| formula | space group | functional | remark | largest atomic moment [μB] | magnetisation [T] | size of the spin polarisation at Fermi level [%] | lead of parallel spins over the best other order [meV per magnetic atom] |
|---|---|---|---|---|---|---|---|
| Sc4PtAl | F-43m | r2SCAN meta-GGA | - | 0.21 | 0.09 | 15 | 10 |
| Mn3Ga2Al | Cmmm | r2SCAN meta-GGA | - | 3.38 | 0.00 | 0.00 | -61 |
| ScCo3B2 | P6/mmm | r2SCAN meta-GGA | - | 0.55 | 0.00 | 0.00 | -12 |
| Sr2NiSi | R3m | r2SCAN meta-GGA | the magnetic order is undecided | 0.09 | 0.01 | 11 | 0.0 |